Simulation summary

Crystal & Space group & System & Functional & Remark & Result & experiment \\
\hline
α-SnSe & Pnma & +2.4% biaxial strain in the (100) plane, other dimensions held & LDA & - & orientationally averaged effective hole mass (harmonic average) 0.268 m_e; E$_{strain}$ 8.792 meV/atom; half-trace of the in-plane stress tensor (compression negative) 2.125 GPa & unstrained SnSe (orthorhombic, distorted NaCl, Pnma): hole mass = 0.15 m_e \\
1T-HfSe$_2$ & P$\bar{3}$m1 & biaxially strained by +1.5% in the (0001) plane & LDA & doubtful: the gap is so narrow that the bands may be inverted & orientationally averaged effective hole mass (harmonic average) 0.378 m_e & - \\
rutile SnO$_2$ & - & - & PBEsol & - & orientationally averaged effective hole mass (harmonic average) 1.441 m_e & - \\
ZnIn$_2$GeO$_6$ & R$\bar{3}$ & - & PBE & doubtful & orientationally averaged effective hole mass (harmonic average) 1.352 m_e & - \\
GeSi2N4 & Pm & -2.4% biaxial strain in the (100) plane, other dimensions held & PBE+D3(BJ) & doubtful & orientationally averaged effective hole mass (harmonic average) 1.614 m_e & - \\
Cu$_2$O & Pn$\bar{3}$m & - & PBE+D3(BJ) & - & orientationally averaged effective hole mass (harmonic average) 0.425 m_e & hole mass = 0.58 m_e (cyclotron resonance) \\
In$_2$GeSiO$_7$ & Cm & - & PBEsol & doubtful & orientationally averaged effective hole mass (harmonic average) 2.343 m_e & - \\
MgZn$_5$O$_6$ & Cm & - & PBE & - & orientationally averaged effective hole mass (harmonic average) 0.615 m_e & - \\
Sc$_3$Ti$_2$N$_3$O$_4$ & I$\bar{4}$m2 & - & PBEsol & - & orientationally averaged effective hole mass (harmonic average) 0.385 m_e & - \\
Ca$_2$BiTaO$_6$ & Pmm2 & - & vdW-DF-C09 & - & orientationally averaged effective hole mass (harmonic average) 1.150 m_e & - \\
CoMgF4 & Cmmm & - & PBEsol+U & - & orientationally averaged effective hole mass (harmonic average) 5.657 m_e; maximum site-projected spin moment 2.813 Bohr magnetons & - \\
Y$_2$ScAlO$_6$ & P$\bar{6}$m2 & - & LDA & - & orientationally averaged effective hole mass (harmonic average) 1.315 m_e & - \\
YBiTa$_2$O$_4$S$_4$ & - & 2D form & PBEsol & - & orientationally averaged effective hole mass (harmonic average) 0.397 m_e & - \\
YAlN$_2$ & P3m1 & - & RPBE & - & orientationally averaged effective hole mass (harmonic average) 1.778 m_e & - \\
In$_3$SbSe$_6$ & - & 2D form, cell parameters taken from Bi$_3$SbSe$_6$ & LDA & - & orientationally averaged effective hole mass (harmonic average) 0.541 m_e & - \\
YTaS$_4$ & C2/c & - & r2SCAN & - & orientationally averaged effective hole mass (harmonic average) 0.433 m_e & - \\
Ba$_2$SrTi$_3$O$_9$ & Cm & - & PBE & doubtful & orientationally averaged effective hole mass (harmonic average) 1.470 m_e & - \\
K$_2$PtC$_2$ & P$\bar{3}$m1 & +3% axial strain in the [11$\bar{2}$0] direction & PW91+SOC & doubtful & orientationally averaged effective hole mass (harmonic average) 0.472 m_e & - \\
Bi$_2$Te$_3$ & - & 2D form, uniaxially strained by +2% along a shortest lattice vector & GLLB-SC & doubtful & orientationally averaged effective hole mass (harmonic average) 0.352 m_e & - \\
Sr2ZrTiO6 & Amm2 & - & PBEsol+U & - & orientationally averaged effective hole mass (harmonic average) 1.716 m_e & - \\
ScGa$_2$PO$_7$ & Cm & +1.5% axial strain in the [010] direction & PBE & doubtful & orientationally averaged effective hole mass (harmonic average) 3.896 m_e & - \\
Ta$_3$VO$_{10}$ & Pm & - & SCAN & - & orientationally averaged effective hole mass (harmonic average) 3.066 m_e & - \\
ordered In$_{0.25}$Ga$_{0.75}$Se & P3m1 & - & LDA & - & orientationally averaged effective hole mass (harmonic average) 0.154 m_e & - \\
monoclinic Rb$_2$MoO$_4$ & - & +3% axial strain in the [100] direction & PBE & - & orientationally averaged effective hole mass (harmonic average) 4.345 m_e; E$_{strain}$ 1.563 meV/atom; applied uniaxial stress (σ > 0 for tension) 0.786 GPa & - \\